Simulation summary

Compound & Symmetry & System & Theory & Intrinsic electron–polar-phonon scattering rate at 900 K [per ps] & n-type Seebeck coefficient S (10¹⁹ cm⁻³, 900 K, AMSET) [uV/K] \\
\hline
MgZnAsI & R-3m & temperature: 900, bands: hse06, carriers: electrons, doping: 19 & AMSET without the carriers' screening of phonons (r2SCAN's bands fitted to HSE06's, with spin-orbit coupling) & 283.0 & -487 \\